With HSEsol, we obtain for LiNbI$_{2}$Br$_{4}$ [P1, No. 1] a calculated minimum direct energy gap of 1.75 eV, a mass density of 4.35 g/cm3 and a decomposition energy ΔE$_{d}$ (compound minus competing phases) of 49 meV atom⁻¹.